Computed values

compound, symmetry, method, remark, enthalpy of mixing ΔH_mix from the P4/nmm end members LiTiPtGa and LiTiPtAl [meV per atom]
tetragonal Li4Ti4Pt4Al3Ga, No. 107, r2SCAN, doubtful: the cell and its end members may not have kept one structure, 1.033